DFT results

gas-phase reaction Se(hmds)2 → Se(hmds) + hmds, hmds: bis(trimethylsilyl)amido / ωB97M-V//PBE0-D3(BJ) (remark: not checked against measurements) / BDE at 298 K 236.2 kJ mol⁻¹ / free energy change ΔG for the reaction at 298 K, 1 bar 162 kJ mol⁻¹ / free energy change ΔG for the reaction at 500 K, 1 bar 110 kJ mol⁻¹ / free energy change ΔG for the reaction at 700 K, 1 bar 59 kJ mol⁻¹
gas-phase ion-pair dissociation e⁻ + TeF₅ → TeF₄⁺ + F⁻ + e⁻ / CCSD(T)//ωB97X-D3(BJ) (remark: not checked against measurements) / 0 K thermochemical threshold energy 10.60 eV
low-density a-InGaZnO₄ (ρ = 5.24 g/cm³), O atom (neighbours Ga at 1.87 Å (which has 4 O), In at 2.04 Å (5 O), In at 2.11 Å (4 O); 2.51 Å from the defect) at an O vacancy holding one H (charge -1; as H on metal; the missing O was bonded to 1 Ga and 2 Zn; nearest metals Zn at 1.3 Å, Zn at 1.6 Å, Ga at 1.7 Å, In at 3.1 Å and Zn at 3.5 Å) / r²SCAN (remark: not checked against measurements; a learned potential made the glass; metals trap two of the electrons, and in HSE06 such forms are almost never as stable as charge +1; without the cell's charged background, about 0.2 eV higher per unit of positive charge; with the core hole its sign may differ) / O 1s XPS binding energy shift (initial-state approximation) referenced to the mean of all O sites in the defect-free film -0.57 eV / O 1s binding energy shift in the initial-state approximation, relative to the same atom without the defect -0.77 eV
a-In–Ga–Zn–O with cation ratio In:Ga:Zn = 2:1:1, Ga atom (bonded to 5 O; to 4 O without the defect; 3.38 Å from the defect) at an O vacancy holding one H (charge -1; as H on metal; the missing O was bonded to 2 In and 2 Zn; nearest metals Zn at 1.5 Å, Zn at 2.1 Å, In at 2.5 Å, In at 2.5 Å and In at 2.9 Å) / LAK on r2SCAN geometries (remark: such values missed their lab check; a learned potential made the glass; it may ionize in a larger cell; metals trap two of the electrons, and in HSE06 such forms are almost never as stable as charge +1; includes a lasting rearrangement of the glass; the sign means little, as η is near 1) / gallium-71 quadrupolar coupling C_Q -16.4 MHz
transition state in the aqueous cleavage of the Ga-P bond of GaCl2(H2O)-PH2 (a cluster model of GaP) by OH⁻, 3 further explicit waters, etchant at 1 mol/L, hydrolysis; at this point: Ga-O forms, Ga-P breaks and H transfer / B3LYP-D4/C-PCM / distance between the central Ga and the leaving P 3.187 angstrom / magnitude of the imaginary vibrational frequency 156 cm-1 / r(Ga–O, forming) 1.960 angstrom / angle between the incoming and leaving groups at the reaction center 71 deg
I in place of one Si atom in the top plane of the Si-terminated MnP-type RhSi(011) surface, b < a < c setting, I relaxes off-site / rev-vdW-DF2 (remark: this method missed its lab check on pure metals) / substitutional formation energy E_f (μ_I from gaseous HI minus 1/2 H₂, μ_Si from bulk solid Si) -0.44 eV
amorphous SiO₂ with one OH group per six Si atoms (Si₃₆O₇₅H₆ model), reaction Si-O + HF → Si-F + H-O of one molecule with one Si-O bond, one site picked for a low-lying product, d(Si–O) = 1.62 Å, ∠Si–O–Si = 138°, attacked Si bound to 4 O, leaving O to 2 Si / rev-vdW-DF2 on r2SCAN+rVV10 geometries (remark: not checked against measurements; the glass is a bond-switching model) / ΔE(free molecule + empty glass → pre-reaction complex) -0.54 eV
sp²-bonded amorphous BN, reaction B-N + HF → B-F + H-N of one molecule with one B-N bond, single 1.48 Å bond screened for a low-energy TS, first shell of attacked B: 3 N, of leaving N: 3 B at 102° and 143° to the bond, molecule at the site but not yet reacted / r2SCAN+rVV10 (remark: the glass is a bond-switching model) / B–N distance for the scissile bond (attacked to departing atom) 1.50 angstrom / d(B–F) between the attacked atom and the F from the molecule 2.71 angstrom / interatomic distance between the reacting molecule's F and the migrating H 0.98 angstrom / separation between the departing nitrogen and the hydrogen being transferred 2.65 angstrom